Computed values

At the LAK on r²SCAN geometries level, an In atom (bonded to 5 O; 3.86 Å from the defect) at an O vacancy holding two H (charge +2; as one H on metal and a hydroxyl; the missing O was bonded to 2 In and 1 Zn; nearest metals Zn at 1.8 Å, In at 2.2 Å, In at 2.5 Å, In at 3.4 Å and In at 3.4 Å) in amorphous In-Zn oxide (In:Zn = 5:1) (remark: such values missed their lab check, which had only other elements; a learned potential made the glass) shows a quadrupole coupling C_Q of ¹¹⁵In of 201 MHz.
According to HSE06 on r²SCAN geometries, an In atom (bonded to 5 O; 3.69 Å from the defect) at interstitial H (charge -1; as H on metal; nearest metals In at 1.8 Å, In at 1.9 Å, In at 2.9 Å, In at 3.2 Å and In at 3.3 Å) in amorphous indium-gallium oxide (3:1 In:Ga) (remark: such values missed their lab check, which had only other elements; a learned potential made the glass; usually not the lowest form at this charge) has a quadrupole coupling C_Q of ¹¹⁵In of 271 MHz.